| Crystal | Space group | Case | Theory | Formation energy [eV] |
|---|---|---|---|---|
| cubic Al1 Ir1 Li1 Ta1 | F-43m | neutral tantalum on the lithium site (TaLi), 32-atom cell, from the pure elements | r2SCAN+rVV10 | 2.24 |
| Rb3CrH6 | Fm-3m | neutral Rb vacancy (12-fold site), 40-atom cell, from the pure elements | PET-OMat-S (machine-learned potential) | 1.20 |